Computed values

[GGA-PBEsol] InCu3Au2 (10-10) surface [#189], 4.2 Å thick film: WF = 4.8 eV
[r²SCAN+SOC] bct Sn (101) surface [#139], 10.3 Å thick film: WF = 4.3 eV; vs measured: Sn (γ, hexagonal): work function 4.28 eV (above about 200 C transition, photoelectric)
[r²SCAN] AuY5Te4 (001) surface [#87], 9.1 Å thick film: WF = 3.2 eV
[r²SCAN+rVV10] InAgPdHf (110) surface [#216], 11.6 Å thick film: WF = 4.4 eV